DFT results

Formula	Symmetry	Theory	Remark	Result
GaAlAs2	P2/m	DFT (LDA)	doubtful: it includes the strain energy of another functional's geometry	formation energy -0.18 eV/atom
As1 B1 Ca3 O3	P6₃/mmc	DFT (LDA)	-	volume 16.2 Å³/atom